Calculated properties

With HSE06 + transition-state theory with r2SCAN prefactors, we obtain for hydrogen interstitial in low-density a-InGaZnO$_{4}$ with a density of 4.75 g cm⁻³ (168-atom sample no. 1) (remark: a learned potential made the glass; the activation energy is too high, to judge by measurements) an effective activation energy of defect diffusion, charge state +1, 100 to 400 °C of 1.05 eV and a log10 D$_{0}$ (cm²/s), q = +1, 100–400 °C of -2.0.